Computed values

rev-vdW-DF2 run on S-substitutional O in freestanding ML 1T-ZrS2 (remark: a lower bound, as the guest's own compounds aren't counted; not checked against measurements) finished: defect formation energy in the neutral charge state, Zr-rich limit, O2 gas as the O reservoir = -4.87 eV, defect formation energy in the neutral charge state, S-rich limit, O2 gas as the O reservoir = -2.52 eV
rev-vdW-DF2 run on substitutional V on the Mo site next to a vacancy of S in a freestanding 2H-MoS2 monolayer (remark: a lower bound, as the guest's own compounds aren't counted; not checked against measurements) finished: formation energy in charge state 0, Mo-rich conditions, with V in equilibrium with bcc V = 1.56 eV, formation energy in charge state 0, S-rich conditions, with V in equilibrium with bcc V = 0.22 eV